Simulation summary

| crystal | space group | system | theory | remark | result |
|---|---|---|---|---|---|
| Sn2HfTe6 | C2/m | using the Sn2TiTe6 cell parameters | rVV10 | - | average distance from each atom to its closest neighbor 2.963 Å; Hf-site bond length averaged over the 6 nearest neighbours 2.910 Å |
| TiAu5 | P-62m | using the ScAu5 cell parameters | r²SCAN | - | average distance from each atom to its closest neighbor 2.855 Å; Ti-site bond length averaged over the 12 nearest neighbours 2.919 Å |
| ZrCuAg2 | I-4m2 | using the ZrAuAg2 cell parameters | r²SCAN | - | average distance from each atom to its closest neighbor 2.893 Å; Cu-site bond length averaged over the 12 nearest neighbours 2.980 Å |
| CoBi2O6 | P-31m | +2.4% [0001] uniaxial strain, lateral dimensions fixed | r²SCAN | doubtful: two programs disagree under PBEsol | average distance from each atom to its closest neighbor 2.136 Å; d_min(O–first shell) 2.135 Å; maximum distance from O to its first-shell neighbors 2.142 Å |